Calculated properties

Hf2ZrNiRh2Al3 in Amm2 was studied in r2SCAN meta-GGA, where its electrons per atom (filled shells, Hf 5d) equals 2.9, its band centre from the Fermi level (filled shells, Hf 5d) equals -2.67 eV, its electrons per atom (filled shells, Zr 4d) equals 3.0, its band centre from the Fermi level (filled shells, Zr 4d) equals -2.50 eV, its electrons per atom (filled shells, Ni 3d) equals 8.9 and its band centre from the Fermi level (filled shells, Ni 3d) equals -2.31 eV.

Ba4 I3 P1 in Cmmm, No. 65 was studied in r2SCAN+rVV10, where its electrons per atom (filled shells, Ba 5p) equals 6.0, its band centre from the Fermi level (filled shells, Ba 5p) equals -14.81 eV, its electrons per atom (filled shells, P 3p) equals 4.9, its band centre from the Fermi level (filled shells, P 3p) equals -2.24 eV, its electrons per atom (filled shells, I 5p) equals 5.7 and its band centre from the Fermi level (filled shells, I 5p) equals -5.52 eV.

Cu1 Ni3 Sn4 Y2 in P-4m2, No. 115 was studied in r2SCAN meta-GGA, where its electrons per atom (filled shells, Sn 5s) equals 1.4, its band centre from the Fermi level (filled shells, Sn 5s) equals -8.03 eV, its electrons per atom (filled shells, Sn 5p) equals 3.1 and its band centre from the Fermi level (filled shells, Sn 5p) equals -3.28 eV.

Within r2SCAN meta-GGA, Bi1 Mg2 Pd5 in Pbam, No. 55 is found to have an electrons per atom (filled shells, Pd 4d) of 9.5, a band centre from the Fermi level (filled shells, Pd 4d) of -3.08 eV, an electrons per atom (filled shells, Bi 6s) of 1.7, a band centre from the Fermi level (filled shells, Bi 6s) of -11.85 eV, an electrons per atom (filled shells, Bi 6p) of 3.5 and a band centre from the Fermi level (filled shells, Bi 6p) of -4.31 eV.

C1 Ir1 Rh2 Y1 in P4/mmm, No. 123 was studied in r2SCAN meta-GGA, where its electrons per atom (filled shells, Y 4d) equals 2.0, its band centre from the Fermi level (filled shells, Y 4d) equals -3.47 eV, its electrons per atom (filled shells, Rh 4d) equals 8.2, its band centre from the Fermi level (filled shells, Rh 4d) equals -2.97 eV, its electrons per atom (filled shells, Ir 5d) equals 7.7 and its band centre from the Fermi level (filled shells, Ir 5d) equals -3.51 eV.

In1 Ir1 O4 in P21/c, No. 14 was studied in r2SCAN meta-GGA, where its electrons per atom (filled shells, O 2p) equals 4.8 and its band centre from the Fermi level (filled shells, O 2p) equals -3.87 eV.

Within r2SCAN meta-GGA, Li2 Pb1 S3 Se1 Si1 in Cm, No. 8 is found to have an electrons per atom (filled shells, Pb 6s) of 1.9, a band centre from the valence band top (filled shells, Pb 6s) of -7.09 eV, an electrons per atom (filled shells, Pb 6p) of 1.4, an electrons per atom (filled shells, Si 3p) of 2.2, an electrons per atom (filled shells, Se 4p) of 4.8 and a band centre from the valence band top (filled shells, Se 4p) of -1.80 eV.

In3 Mg4 Ni2 in C2/m, No. 12 was studied in r2SCAN meta-GGA, where its electrons per atom (filled shells, Ni 3d) equals 9.0, its band centre from the Fermi level (filled shells, Ni 3d) equals -1.73 eV, its electrons per atom (filled shells, In 5s) equals 1.4, its band centre from the Fermi level (filled shells, In 5s) equals -5.90 eV, its electrons per atom (filled shells, In 5p) equals 3.0 and its band centre from the Fermi level (filled shells, In 5p) equals -2.92 eV.